DFT results

InGaZnO4 in P2/m, monoclinic, V(In)–Si(Ga), ordered cation arrangement, at the In site with 6 O nearest neighbours, mean distance 2.19 Å, net magnetization 2 μB in charge state +2 and 1 μB in charge state +1 by HSE (remark: the same atoms are lower as another defect; such values missed their lab check) -> ħΩ (charge +2, +2/+1 configuration coordinate) 27 meV, energy released on relaxing charge state +1 from the equilibrium geometry of charge state +2 to its own 1.22 eV, Huang–Rhys S of the final charge state +1 after a vertical transition at the geometry of charge state +2 34, ħΩ (charge +1, +2/+1 configuration coordinate) 32 meV, spectral width of the emission at T = 0 K (e⁻ capture, initial q = +2) 0.51 eV
HfZrO4 in Pc, monoclinic, Zn(Hf) center, total magnetic moment 1 μB for q = -1 and 0 μB for q = -2 by r²SCAN (remark: one charge is never the lowest (negative U); such values missed their lab check) -> ħΩ (charge -1, -1/-2 configuration coordinate) 27 meV, energy released on relaxing charge state -2 from the equilibrium geometry of charge state -1 to its own 1.06 eV, Huang–Rhys S of the final charge state -2 after a vertical transition at the geometry of charge state -1 24, ħΩ (charge -2, -1/-2 configuration coordinate) 37 meV, spectral width of the emission at T = 0 K (e⁻ capture, initial q = -1) 0.55 eV
tetragonal SrTiO3, Al(Ti) center, total magnetic moment 2 μB for q = +1 and 1 μB for q = 0 by DD-r²SCAN (remark: one charge is never the lowest (negative U); depends on the cell's size; may include a distortion of the host itself; such values missed their lab check) -> ħΩ (charge +1, +1/0 configuration coordinate) 39 meV, energy released on relaxing charge state 0 from the equilibrium geometry of charge state +1 to its own 1.21 eV, Huang–Rhys S of the final charge state 0 after a vertical transition at the geometry of charge state +1 25, ħΩ (charge 0, +1/0 configuration coordinate) 42 meV
3C-SiC in F-43m, B on Si's site, net spin 1 μB at charge 0 and 0 μB at charge -1 by HISS (remark: such values missed their lab check) -> ħΩ (charge 0, 0/-1 configuration coordinate) 50 meV, energy released on relaxing charge state -1 from the equilibrium geometry of charge state 0 to its own 1.37 eV, Huang–Rhys S of the final charge state -1 after a vertical transition at the geometry of charge state 0 18, ħΩ (charge -1, 0/-1 configuration coordinate) 76 meV
GaN, Be(Ga)–Al(Ga), total magnetic moment 1 μB for q = 0 and 0 μB for q = -1 by HISS (remark: such values missed their lab check) -> ħΩ (charge 0, 0/-1 configuration coordinate) 39 meV, energy released on relaxing charge state -1 from the equilibrium geometry of charge state 0 to its own 1.26 eV, Huang–Rhys S of the final charge state -1 after a vertical transition at the geometry of charge state 0 25, ħΩ (charge -1, 0/-1 configuration coordinate) 48 meV, spectral width of the emission at T = 0 K (e⁻ capture, initial q = 0) 0.46 eV